First-principles data

| Formula | Space group | System | Functional | Remark | Result |
|---|---|---|---|---|---|
| Mo5 Nb3 | No. 229 | Zr-on-Nb substitution (Zr(Nb)), site fraction 1/12 | HSEsol | - | near-Fermi-level density of states (DOS, window half-width ≈ 0.4 eV) 0.477 states/eV per atom |
| N4 Sc5 | No. 166 | - | MVS | - | near-Fermi-level density of states (DOS, window half-width ≈ 0.4 eV) 0.306 states/eV per atom |
| Pd2InO4 | I41/a | neutral In vacancy, 28-atom cell | r2SCAN+SOC | - | near-Fermi-level density of states (DOS, window half-width ≈ 0.4 eV) 0.591 states/eV per atom |
| CuAl2-type AgIn2 | - | Al-on-In substitution (Al(In)), 25% Al doping | LDA | - | near-Fermi-level density of states (DOS, window half-width ≈ 0.4 eV) 0.383 states/eV per atom |
| CrRh2Ni5 | Pbam | neutral Ni vacancy (site 3 of 3), 32-atom cell | BEEF-vdW | - | near-Fermi-level density of states (DOS, window half-width ≈ 0.4 eV) 1.466 states/eV per atom; DOS spin polarization near EF -31.94 %; maximum spin magnetic moment on a single atom 1.758 μB |
| Pb2 Pd3 Se2 | No. 166 | - | MS-B86bl | - | near-Fermi-level density of states (DOS, window half-width ≈ 0.4 eV) 0.375 states/eV per atom |
| TiMo3Se7Te | P1 | neutral O interstitial, 24-atom cell | HISS | doubtful: the average over energy may be far from the value at the Fermi level itself, and can even change the other way | near-Fermi-level density of states (DOS, window half-width ≈ 0.4 eV) 0.050 states/eV per atom |
| TiNb3C2As2 | P3m1 | Zr substituting for Ti, 1 in 4 | r²SCAN | - | near-Fermi-level density of states (DOS, window half-width ≈ 0.4 eV) 0.295 states/eV per atom |
| Ni2AgIn | P-3m1 | Ge substituting for In (6-fold site), 1 in 9 | r²SCAN | - | near-Fermi-level density of states (DOS, window half-width ≈ 0.4 eV) 0.758 states/eV per atom |
| ScV4Al8 | I4/mmm | neutral V vacancy, 26-atom cell | WC | - | near-Fermi-level density of states (DOS, window half-width ≈ 0.4 eV) 0.779 states/eV per atom |
| Hf5 Si3 | No. 193 | Rh-on-Hf substitution (Rh(Hf)) (15-fold site), site fraction 1/20 | PBEsol | - | near-Fermi-level density of states (DOS, window half-width ≈ 0.4 eV) 0.540 states/eV per atom |
| Cu1 O1 | No. 87 | neutral Cu vacancy defect (Vac(Cu)), cell size N_atoms = 32 | HSE06 | - | near-Fermi-level density of states (DOS, window half-width ≈ 0.4 eV) 0.346 states/eV per atom |
| B1 In1 P2 | No. 156 | Ga-on-In substitution (Ga(In)) (site 1 of 2), site fraction 1/8 | TASK | - | near-Fermi-level density of states (DOS, window half-width ≈ 0.4 eV) 0.058 states/eV per atom |
| Rh3 Ti5 | No. 193 | neutral Rh vacancy defect (Vac(Rh)), cell size N_atoms = 32 | SCAN | - | near-Fermi-level density of states (DOS, window half-width ≈ 0.4 eV) 1.140 states/eV per atom |
| Co8 Fe2 Mn1 Ni1 | No. 35 | neutral Co vacancy defect (Vac(Co)) (next to 11 Co and 1 Ni), cell size N_atoms = 36 | r²SCAN | - | near-Fermi-level density of states (DOS, window half-width ≈ 0.4 eV) 0.814 states/eV per atom; DOS spin polarization near EF -64.79 %; maximum spin magnetic moment on a single atom 3.567 μB |
| Sc3RuGa2Zn3 | P-62m | - | HSE06 | - | near-Fermi-level density of states (DOS, window half-width ≈ 0.4 eV) 0.619 states/eV per atom; frequency of the highest optical mode at Γ in the computed cell 227.7 cm⁻¹ |
| Zr2InN MAX phase | - | - | LDA | - | near-Fermi-level density of states (DOS, window half-width ≈ 0.4 eV) 0.406 states/eV per atom |
| Ga2 In1 Mg9 | No. 123 | Ge-on-Ga substitution (Ge(Ga)), site fraction 1/8 | HSE06 | - | near-Fermi-level density of states (DOS, window half-width ≈ 0.4 eV) 0.345 states/eV per atom |
| Mo1 Ta6 W5 | No. 71 | neutral Ta vacancy defect (Vac(Ta)) (next to 1 Mo and 7 W), cell size N_atoms = 24 | r²SCAN | - | near-Fermi-level density of states (DOS, window half-width ≈ 0.4 eV) 0.802 states/eV per atom |
| CoNiCuAl | F-43m | - | PBEsol | - | near-Fermi-level density of states (DOS, window half-width ≈ 0.4 eV) 0.943 states/eV per atom |
| quadruple perovskite LaRu4Cu3O12 | - | F-on-O substitution (F(O)), site fraction 1/24 | HSE06 | doubtful: the cell isn't fully relaxed | near-Fermi-level density of states (DOS, window half-width ≈ 0.4 eV) 0.327 states/eV per atom |
| Bi2 S6 Ta3 | No. 193 | Mo-on-Bi substitution (Mo(Bi)), site fraction 1/8 | TM | - | near-Fermi-level density of states (DOS, window half-width ≈ 0.4 eV) 0.386 states/eV per atom; DOS spin polarization near EF 5.77 %; net μ_spin per cell 2.88 μB; maximum spin magnetic moment on a single atom 2.937 μB |
| rock-salt InAs | - | Si-on-In substitution (Si(In)), site fraction 1/16 | PBEsol | doubtful | near-Fermi-level density of states (DOS, window half-width ≈ 0.4 eV) 0.510 states/eV per atom |
| L12 TaIr3 | No. 221 | - | HSE06 | - | near-Fermi-level density of states (DOS, window half-width ≈ 0.4 eV) 0.228 states/eV per atom |
| Ge2 Mo1 Si6 W3 | No. 6 | - | PBEsol | - | near-Fermi-level density of states (DOS, window half-width ≈ 0.4 eV) 0.157 states/eV per atom |
| C2 Hf3 N3 Ti2 | No. 44 | neutral Ti vacancy defect (Vac(Ti)) (next to 4 C and 2 N), cell size N_atoms = 50 | optB88-vdW | - | near-Fermi-level density of states (DOS, window half-width ≈ 0.4 eV) 0.262 states/eV per atom |
| Ir3Pt | I4/mmm | - | HSE06 | - | near-Fermi-level density of states (DOS, window half-width ≈ 0.4 eV) 0.814 states/eV per atom |
| Al1 Mg3 Y3 Zn2 | No. 157 | - | MS0 | - | near-Fermi-level density of states (DOS, window half-width ≈ 0.4 eV) 0.608 states/eV per atom |
| Mg2HfPd9 | P4/mmm | Cd substituting for Mg, 1 in 4 | optB86b-vdW | - | near-Fermi-level density of states (DOS, window half-width ≈ 0.4 eV) 0.801 states/eV per atom |
| C3 N2 Ti6 | No. 12 | - | SG4 | - | near-Fermi-level density of states (DOS, window half-width ≈ 0.4 eV) 0.356 states/eV per atom |
| AlB2-type MgB2 | P6/mmm | S substituting for B, 1 in 48 | BEEF-vdW | - | near-Fermi-level density of states (DOS, window half-width ≈ 0.4 eV) 0.208 states/eV per atom |
| Pd3 Se2 Tl2 | No. 166 | neutral Tl vacancy defect (Vac(Tl)) (8-fold site), cell size N_atoms = 28 | HSE06 | - | near-Fermi-level density of states (DOS, window half-width ≈ 0.4 eV) 0.394 states/eV per atom |